| Formula | Case | Theory | Remark | Result |
|---|---|---|---|---|
| amorphous SiO2 with 4.1×10¹⁴ OH/cm² | reaction O-H* + HfCpCl3 → O-Hf(C5H5)Cl2* + HCl (HfCpCl3 = trichloro(cyclopentadienyl)hafnium) at a full inhibitor layer of bis(dimethylamino)dimethylsilane (bound by SiMe2(NMe2)2 + H* → SiC4H12N* + C2H7N; 2.1 per nm²), 1.45 nm² cell | r²SCAN+rVV10 | not checked against measurements; one patch of a glass that a learned potential made; the slab has a lower form | transition-state energy relative to the separated reactants 0.28 eV; Ea from the adsorbed state 1.04 eV; ΔETS = ETS(with inhibitor) − ETS(without inhibitor), best site on each surface 0.69 eV; adsorbed-product state energy with respect to the isolated reactants 0.27 eV; reaction energy from the separated reactants to the separated products 0.46 eV |
| Al2O3 with an amorphous structure | reaction Al-O + CH3OH → Al-OCH3 + H-O of one molecule with one Al-O bond, mean over 2 typical bonds | r²SCAN+rVV10 | barely checked against measurements; a learned potential made the glass; probably about 0.2 eV too low, to judge by coupled cluster on molecules; the search is unsure in glasses with a metal; many such bonds gave no path; the molecule may have easier ways to react; at some sites the attacked bond doesn't fully break; a higher saddle may lie on the way; at some sites it includes a lasting rearrangement of the glass | energy of the transition state with respect to the separated reactants (free molecule and glass) 4.63 eV |
| bare Ru(0001) slab | reaction C7H5O* + H2O → benzaldehyde + OH* at a full inhibitor layer of benzaldehyde (bound by benzaldehyde → C7H5O* + ½ H2; 2.5 per nm²), 1.57 nm² cell | RPBE//r²SCAN+rVV10 | r2SCAN+rVV10 missed its lab check on layers' densities and losses | transition-state energy relative to the separated reactants 1.41 eV; adsorbed-product state energy with respect to the isolated reactants -0.14 eV; reaction energy from the separated reactants to the separated products 0.28 eV; desorption energy of the gaseous by-product 0.42 eV |
| amorphous Si3N4 surface with 4.3 NH2 nm⁻² and 4.3 NH nm⁻² | reaction [C3H4F3S]* + MoO2Cl2 → Cl* + [C3H4F3S]MoO2Cl at a full inhibitor layer of CF3C2H4SH (bound by CF3C2H4SH + NH2* → C3H4SF3* + NH3; 3.4 per nm²), less one molecule per cell,, 1.16 nm² cell | r²SCAN+rVV10 | not checked against measurements; a higher saddle may lie on the way; a lower path may exist; an unconfirmed saddle; its edge-sharing tetrahedra may be unusually reactive; one patch of a glass that a learned potential made; the reference layer relaxed to a lower form; the slab has a lower form | transition-state energy relative to the separated reactants 0.75 eV; Ea from the adsorbed state 1.59 eV |
| bare W(110) | reaction HfCp(NMe2)3 → C11H22HfN3* + H* (by C-H scission; HfCp(NMe2)3 = (cyclopentadienyl)tris(dimethylamido)hafnium) at a full inhibitor layer of bis(dimethylamino)dimethylsilane (bound by SiMe2(NMe2)2 → SiC4H12N* + C2H6N*; 1.3 per nm²), 1.48 nm² cell | optB88-vdW//r²SCAN+rVV10 | not checked against measurements; the inhibitors move aside, over an unknown barrier | transition-state energy relative to the separated reactants 0.68 eV; Ea from the adsorbed state 1.57 eV; ΔETS = ETS(with inhibitor) − ETS(without inhibitor), best site on each surface 3.20 eV; adsorbed-product state energy with respect to the isolated reactants -0.11 eV |
| hydroxylated monoclinic ZrO2(-111) with 4.5 bridging OH/nm² | reaction O-Zr(NMe2)3* + O3 → O-Zr(NMe2)2(NMeCH2-OOOH)* (oxidant's insertion; following O-H* + Zr(NMe2)4 → O-Zr(NMe2)3* + HNMe2; the grafted Zr is bonded to two O of the surface), 1.33 nm² cell | ωB97M-V//r²SCAN+rVV10 | not checked against measurements; a higher saddle may lie on the way; a lower path may exist; one determinant describes ozone poorly | transition-state energy relative to the separated reactants 0.12 eV; ΔE‡_rev 2.59 eV |
| bare Mo(110) | reaction [O]* + Mo(CO)6 → [O]Mo(CO)5* + CO at a full inhibitor layer of butanoic acid (bound by nPrCOOH → C4H7O* + O* + ½ H2; 3.9 per nm²), 1.54 nm² cell | r²SCAN+rVV10 | not checked against measurements; an unconfirmed saddle | transition-state energy relative to the separated reactants 1.16 eV; Ea from the adsorbed state 1.65 eV |
| bare TiN(100) | reaction [C5H7O2]* + Mo(PhEt)2 → [C5H7O2]Mo(PhEt)* + PhEt (Mo(PhEt)2 = bis(ethylbenzene)molybdenum) at a full inhibitor layer of acetylacetone (enol) (bound by Hacac → C5H7O2* + ½ H2; 3.4 per nm²), less one molecule per cell,, 1.78 nm² cell | r²SCAN+rVV10 | not checked against measurements; from a constrained structure, not a true saddle | transition-state energy relative to the separated reactants 2.36 eV |
| amorphous HfO2 with 6.7 OH per nm² | reaction Hf(NMe2)4 → HfC8H24N4(H)* (in which the surface's O-H bond parts, with what it took from the surface in brackets; Hf(NMe2)4 = tetrakis(dimethylamido)hafnium) at a full inhibitor layer of butylamine (bound by BuNH2 + OH* → C4H10N* + H2O; 4.2 per nm²), less one molecule per cell,, 1.19 nm² cell | optB88-vdW//r²SCAN+rVV10 | not checked against measurements; one patch of a glass that a learned potential made; the top may be a constrained point on the way into the layer | transition-state energy relative to the separated reactants -0.30 eV; ΔETS = ETS(with inhibitor) − ETS(without inhibitor), best site on each surface 1.98 eV |
| amorphous Si:H at 10 at.% H concentration (cell composition H12Si108) | reaction Si-H + H2O → Si-OH + H2 of one molecule with one Si-H bond, at one 1.49 Å bond picked as typical, with the attacked Si bonded to H at 1.49, H at 1.49, Si at 2.30 and Si at 2.30 Å, and the leaving H to 1 Si | r²SCAN on r²SCAN+rVV10 geometries | barely checked against measurements; a learned potential made the glass; some cells of the glass have a lower form; probably about 0.2 eV too low, to judge by coupled cluster on molecules | energy of the transition state with respect to the separated reactants (free molecule and glass) 1.83 eV |
| bare Cu(111) slab | reaction Hf(OtBu)4 → Hf(OtBu)3* + OtBu* (Hf(OtBu)4 = tetrakis(tert-butoxo)hafnium) at a full inhibitor layer of acetylacetone (enol) (bound by Hacac → C5H7O2* + ½ H2; 2.7 per nm²), less one molecule per cell,, 1.48 nm² cell | optB88-vdW//r²SCAN+rVV10 | not checked against measurements; an unconfirmed saddle; the inhibitors move aside, over an unknown barrier | transition-state energy relative to the separated reactants -0.62 eV; Ea from the adsorbed state 0.73 eV; ΔETS = ETS(with inhibitor) − ETS(without inhibitor), best site on each surface 0.14 eV |